First-principles data

Crystal  Space group  Method  Volume [Å³/atom]
cubic TaMoMn4 intermetallic  No. 216  r2SCAN  14
orthorhombic manganese chromium ruthenium oxide (MnCr2RuO8)  No. 65  r²SCAN+U  10
BaHg6  Pnma  r2SCAN  28
C16H22O14P4Pr2  P-1  r²SCAN+rVV10  10
trigonal Sc2MgPd3 intermetallic  No. 164  r2SCAN  17
orthorhombic scandium neptunium oxide (ScNpO4)  No. 65  r2SCAN  13
Fe2NiPt  P4/mmm  r2SCAN  13
CuMn10N8  C2/m  r2SCAN  10
tetragonal lanthanum cobalt ruthenium germanide (La2Co3RuGe4)  No. 115  r2SCAN  18
tetragonal La4Ag intermetallic  No. 139  r2SCAN  34
tetragonal Eu1 Ge2 N4 Sr1  No. 82  r2SCAN  14
CsPu2Br6  C2/m  r²SCAN+rVV10  41